compound, space group, system, functional, remark, result
intermetallic BaMn2Pb2, I4/mmm, -, PBEsol, without LO-TO splitting, highest Γ-point phonon frequency 190 cm^-1
Ag2SnS2Te, Imm2, -, r²SCAN, doubtful, hole effective mass (harmonic mean over directions) 0.191 m0
SbCl5, P21/c, pressurized to 1 GPa, r2SCAN+D3(BJ), -, cell parameter a 9.359 Å; b lattice parameter 11.53 Å; lattice parameter c 11.96 Å; volumetric mass density 3.245 g/cc; ⟨d_NN⟩ 2.363 Å; shortest Cl–X distance (X in the first shell) 2.312 Å
intermetallic Ag2CuRu2, I4/mmm, -, PBEsol, without LO-TO splitting, highest Γ-point phonon frequency 276 cm^-1
Ga2Se2Te, I41md, ε_biax = -0.75% in the (001) plane, SOGGA, -, "hole effective mass (harmonic mean over directions) 0.345 m0; ΔE vs. the undeformed cell 0.757 meV/atom; average in-plane normal stress (+ tensile, − compressive) -0.481 GPa"
intermetallic Ti5WMn4, P4/mmm, pressurized to 12 GPa, HSE06, -, average volume per atom 13 Å³ per atom
intermetallic La5Ag4Cd, P4/mmm, -, r²SCAN, -, cell parameter a 3.825 Å; lattice parameter c 19.32 Å; volumetric mass density 7.278 g/cc; ⟨d_NN⟩ 3.311 Å; shortest Ag–X distance (X in the first shell) 3.299 Å; longest Ag–neighbour distance in the first coordination sphere 3.321 Å
chromium molybdenum vanadium nitride (Cr2MoVN4), P-6m2, ε_biax = -1.5% in the (0001) plane, PBEsol, -, "density of states N(E) averaged over approximately E_F ± 0.2 eV 0.485 states/eV per atom; ΔE vs. the undeformed cell 9.283 meV/atom; average in-plane normal stress (+ tensile, − compressive) -11.69 GPa"
intermetallic Fe6PtPdAg2, P4mm, -, EAM (force field), doubtful: it relaxed to a cell whose proportions differ from the given one's by over 8%, Voigt–Reuss–Hill shear modulus 44.38 GPa; polycrystalline Young's modulus (Hill) 120.5 GPa; c11 217.9 GPa; c12 105.1 GPa; c13 136.0 GPa; c33 135.5 GPa
Mn5Ru, Amm2, -, RPA@r2SCAN, -, formation energy 0.0 eV per atom
intermetallic Cu4AuIn, C2/m, -, MACE-MPA-0 (machine-learned potential), -, Voigt–Reuss–Hill shear modulus 32.87 GPa; polycrystalline Young's modulus (Hill) 89.98 GPa; polycrystalline Poisson's ratio ν (Hill average) 0.369; polycrystalline P-wave velocity 3.842 km s⁻¹; transverse wave speed c_T in a polycrystalline solid 1.752 km s⁻¹; Θ_D (elastic) 240.4 K
intermetallic Nb15Mn, Cmmm, -, MACE-MPA-0 (machine-learned potential), -, formation energy 0.0 eV per atom